DFT results

Within r²SCAN, Sc₄Ir₂PdGa (R3̄m) is found to have a L* value of 67, a CIELAB a* (+ red, − green) of 3, a b* of 3 and a chroma in the CIE L*a*b* colour space of 4.
C₂₆H₂₀N₂O₂S₄ (P1̄) was studied in r2SCAN+rVV10, where its n(N 2p) per atom summed over filled states equals 3.1, its occupied N 2p band centre relative to the VBM equals -6.70 eV, its n(S 3p) per atom summed over filled states equals 4.0 and its occupied S 3p band centre relative to the VBM equals -3.18 eV.
LiNiO2 (C2/m) was studied in r2SCAN+U, where its B/G ratio equals 1.64, its longitudinal sound velocity equals 7.14 km s⁻¹, its transverse acoustic velocity equals 4.14 km s⁻¹, its average sound velocity equals 4.59 km s⁻¹, its θD equals 673 K and its κL,min equals 2.1 W/m-K.
V₅Ga₄ (I4/mmm) was studied in r²SCAN, where its n(V 3d) per atom summed over filled states equals 4.0, its EF-referenced center of mass of the occupied V 3d partial DOS equals -1.61 eV, its n(Ga 4s) per atom summed over filled states equals 1.1, its EF-referenced center of mass of the occupied Ga 4s partial DOS equals -7.13 eV, its n(Ga 4p) per atom summed over filled states equals 2.4 and its EF-referenced center of mass of the occupied Ga 4p partial DOS equals -3.78 eV.
Within r²SCAN, NbV₂In (P4/mmm) is found to have an average imaginary part of the interband relative permittivity (800–2500 nm) of 25.
Within r2SCAN+U+rVV10, AgMn₅Br₁₂ (C2/m) is found to have an electron effective mass along a of 2.8 mₑ, an electron m* (∥ b) of 5.4 mₑ and an out-of-plane (⊥ ab) electron effective mass m* of 48 mₑ.
Mg₂RhGe₂ (C2/m) was studied in r²SCAN, where its interband imaginary permittivity ε″ at 3 eV equals 16 and its interband imaginary permittivity ε″ at 5 eV equals 7.4.
Within r2SCAN+rVV10, SrInPuCl6 (P-31c) is found to have an n-type DOS effective mass of 16 mₑ, an effective density of states in the conduction band at room temperature of 1.6e+21 cm⁻³, a CB1–CB2 separation within the CBM spin channel of 0.00 eV, an E_CBM(opposite spin) − E_CBM of 1.62 eV, a m*_DOS,h of 23 mₑ and an effective DOS Nv (T = 300 K) of 2.8e+21 cm⁻³.
Sr₂NiPd₃Sb₄ (P4̄m2) was studied in r²SCAN, where its size of the Ni NMR quadrupolar coupling CQ equals 4.03 MHz and its highest Ni NQR frequency equals 2.01 MHz.
Within r²SCAN, Ti9Zn2Al (P4/mmm) is found to have a ρλ product along the least favorable axis of 16.3 ×10⁻¹⁶ Ω m².
Within r²SCAN, RhTeS₂ (R3̄m) is found to have an average Bader charge of Rh of 0.62 e, an average Bader charge of Te of 0.35 e and an average Bader charge of S of -0.49 e.
Within r²SCAN, YMg₂Sn₂ (Cmcm) is found to have a mean Y Bader volume of 17.6 Å^3, a mean Mg Bader volume of 13.8 Å^3 and a mean Sn Bader volume of 38.4 Å^3.
Within r²SCAN, MoRhPt (Imm2) is found to have an interband imaginary permittivity ε″ at 0.5 eV of 49, an interband imaginary permittivity ε″ at 0.75 eV of 40, an interband imaginary permittivity ε″ at 1 eV of 41, an interband imaginary permittivity ε″ at 1.25 eV of 45, an interband imaginary permittivity ε″ at 1.5 eV of 46 and an interband imaginary permittivity ε″ at 2 eV of 46.
Sr₂ScSb₂ (Ibam) was studied in r2SCAN+rVV10 shifted to the HSE06 gap, where its calculated E_onset − Eg equals 0.36 eV, its direct optical absorption onset E_onset at 10 μm⁻¹ equals 1.27 eV, its direct absorption coefficient at 589 nm equals 14 per μm and its photovoltaic efficiency limit of a 0.5 μm film from direct optical transitions equals 7.9 %.
Within r²SCAN, Li₁₅Au₄ (I4̄3d) is found to have an average imaginary part of the interband relative permittivity (800–2500 nm) of 40.
CaYCuSe₃ (P2₁/m) was studied in r2SCAN shifted to the HSE06 gap, where its calculated E_onset − Eg equals 0.84 eV, its direct optical absorption onset E_onset at 10 μm⁻¹ equals 3.27 eV, its direct absorption coefficient at 589 nm equals 0.35 per μm and its photovoltaic efficiency limit of a 0.5 μm film from direct optical transitions equals 10.7 %.
Within r2SCAN+rVV10, AgBrCl (Cm) is found to have a V/N of 25.5 A^3/atom.
MnUSe₃ (Cmcm) was studied in HSE06, where its calculated E_gap equals 1.13 eV.
Within r2SCAN+rVV10, RbLiCe₂Se₄ (Cmcm) is found to have an electric field gradient (EFG) Vzz at rubidium nuclei of 1.29 ×10²¹ V/m², an electric field gradient asymmetry η at the rubidium nucleus of 0.83, a size of the Rb NMR quadrupolar coupling CQ of 4.18 MHz, a highest Rb NQR frequency of 2.32 MHz, an electric field gradient (EFG) Vzz at lithium nuclei of -0.06 ×10²¹ V/m² and an electric field gradient asymmetry η at the lithium nucleus of 0.17.
Within r²SCAN, Cu3Sn(PO4)4 (Pm) is found to have a conduction-band effective mass of 1.40 mₑ.
CaNi₂In₃ (Cmcm) was studied in r²SCAN, where its wavelength of the dip in R(λ) equals 500 nm and its reflectance R(λ_dip) equals 49 %.
BaCa₄Rh (C2/c) was studied in r²SCAN, where its net magnetization equals 0.037 T and its spin polarization at EF equals 3 %.
Within HSE06, Cs2CrI4 (I4/mmm) is found to have a calculated E_gap of 0.00 eV.
Within r²SCAN, YRuCuGe₂ (I4̄m2) is found to have a mean Y Bader volume of 15.6 Å^3, a mean Ru Bader volume of 19.4 Å^3, a mean Cu Bader volume of 13.6 Å^3 and a mean Ge Bader volume of 18.5 Å^3.
Within r2SCAN+rVV10, Zn₃SnSb₃ (R3̄) is found to have a V/N of 25.4 A^3/atom.
Within r2SCAN+U, TiPO4 (Pnma) is found to have a magnetization M of 0.17 μB per atom.
MnZn₂Al (P4/mmm) was studied in r²SCAN, where its K0 equals 104 GPa.
BiO(NO3) (Aem2) was studied in r2SCAN shifted to the HSE06 gap with spin–orbit coupling, where its direct optical absorption onset E_onset at 1 μm⁻¹ equals 4.10 eV, its calculated E_onset − Eg equals 0.29 eV, its direct optical absorption onset E_onset at 10 μm⁻¹ equals 4.39 eV, its direct absorption coefficient at 589 nm equals 0.00 per μm and its photovoltaic efficiency limit of a 0.5 μm film from direct optical transitions equals 0.0 %.
Within r²SCAN, Sr₂Pb₂HoCu₃O₈ (P2₁/c) is found to have a first-neighbor distance r(Cu–O) of 1.86 Å, a first-neighbor distance r(Pb–O) of 2.17 Å, a first-neighbor distance r(Ho–O) of 2.38 Å and a first-neighbor distance r(Sr–O) of 2.64 Å.
Cu₃Mo₂O₁₀ (P2₁/c) was studied in r2SCAN shifted to the HSE06 gap, where its calculated E_onset − Eg equals 0.44 eV, its direct optical absorption onset E_onset at 10 μm⁻¹ equals 1.44 eV, its direct absorption coefficient at 589 nm equals 17 per μm and its photovoltaic efficiency limit of a 0.5 μm film from direct optical transitions equals 19.5 %.
Within r²SCAN, Ni₂BiTe (P6̄m2) is found to have a nearest-neighbour spacing d(Ni–Ni) of 2.55 Å, a first-neighbor distance r(Ni–Te) of 2.67 Å and a first-neighbor distance r(Ni–Bi) of 2.70 Å.
Y₃Sc₇Pt₄ (C2/m) was studied in r²SCAN, where its Y 4d projected DOS at the Fermi level (states/eV per Y atom) equals 1.39, its Sc 3d projected DOS at the Fermi level (states/eV per Sc atom) equals 1.13 and its Pt 5d projected DOS at the Fermi level (states/eV per Pt atom) equals 0.12.